α-quartz SiO2 in P3221, interstitial Au, charge +2, spin 1/2, about C2 symmetry, nucleus: O with 2 Si at 1.57 to 1.64 Å, 4.17 Å from the atom with the most spin, mean of 2 alike by DD-PBE0 on HSE06 geometries → isotropic ¹⁷O HFCC -0.37 MHz, ¹⁷O anisotropic HFCC A$_{aniso}$ (A∥ = A$_{iso}$ + 2A_aniso) -0.74 MHz, eQV_zz/h at the ¹⁷O nucleus -5.43 MHz, net unpaired spin inside the atomic Voronoi polyhedron 0.004 electrons
theta-alumina in C2/m, N substituting for O, charge +2, spin 1/2, on the O site with 3 Al at a mean 1.83 Å, about C1 symmetry, nucleus: O with 3 Al at 1.76 to 1.87 Å, 2.56 Å from the atom with the most spin by PBEsol on HSE06 geometries → isotropic ¹⁷O HFCC -5.75 MHz, ¹⁷O anisotropic HFCC A$_{aniso}$ (A∥ = A$_{iso}$ + 2A_aniso) -5.44 MHz, eQV_zz/h at the ¹⁷O nucleus 2.76 MHz, net unpaired spin inside the atomic Voronoi polyhedron 0.032 electrons
o-hafnium oxide in Pca2$_1$, defect pair of C substituting for O and a vacant O site, charge -1, spin 1/2, on the O site with 3 Hf at a mean 2.10 Å and the O site with 4 Hf at a mean 2.18 Å, about C1 symmetry, nucleus: O with 3 Hf at 2.05 to 2.17 Å, 3.74 Å from the atom with the most spin by PBEsol on HSE06 geometries (remark: this charge is never the stable one; the electron may be partly the host's own) → isotropic ¹⁷O HFCC -7.33 MHz, ¹⁷O anisotropic HFCC A$_{aniso}$ (A∥ = A$_{iso}$ + 2A_aniso) -2.41 MHz, eQV_zz/h at the ¹⁷O nucleus 1.43 MHz, net unpaired spin inside the atomic Voronoi polyhedron 0.039 electrons